| formula | symmetry | system | functional | computed direct band gap [eV] | expt. |
|---|---|---|---|---|---|
| ReO3-type WO$_{3}$ | - | (001)-plane biaxial strain: +0.8% | TASK | 2.287 | unstrained WO3 (P21/c): smallest direct gap = 3.5 eV (direct optical gap, photoelectrochemical) |
| 1T-PtS2 | P-3m1 | -1.2% biaxial strain in the (0001) plane | rev-vdW-DF2 | 0.724 | - |
| Hf$_{2}$ZrS$_{6}$ | R$\bar{3}$, #148 | ε$_{biax}$ = +2% in the (0001) plane, all other strains zero | HSE06@PBE | 2.562 | - |
| BaPbZr$_{2}$O$_{6}$ | P4/mmm, #123 | [001] axis strained uniaxially by +1.6% | HSE06@PBE | 4.724 | - |
| Ga5AlP6 | Cm | +0.75% shear strain between [001] and [010] | GLLB-SC | 2.650 | - |
| RbAu$_{3}$S$_{2}$ | C2/m, #12 | - | RPBE | 1.637 | - |
| PbTiO2S | P4mm | at 10 GPa | HSE06 hybrid DFT | 1.918 | - |
| Ge3Hf3N8 | C2 | - | HSE06@PBE | 2.940 | - |